First-principles data

MnPt4 (I4/m)
functional: r²SCAN
total magnetic moment per atom: 0.0 μB/atom

Na3SnCl6 (R3, no. 146)
functional: r²SCAN+rVV10
total magnetic moment per atom: 0.0 μB/atom

CaRh2RuO6 (R3)
functional: r²SCAN
total magnetic moment per atom: 0.2 μB/atom

La2CoCuC (P4/mmm, no. 123)
functional: r²SCAN
total magnetic moment per atom: 0.0 μB/atom

V3Co4Ga (P4/mmm)
functional: r²SCAN
total magnetic moment per atom: 0.8 μB/atom

YI2 (R3m, no. 160)
functional: r²SCAN+rVV10
total magnetic moment per atom: 0.0 μB/atom

Zr2TiAu (Ama2)
functional: r²SCAN
total magnetic moment per atom: 0.0 μB/atom

Li2Tl2NpSe4 (C2/m, no. 12)
functional: r²SCAN+rVV10
total magnetic moment per atom: 0.0 μB/atom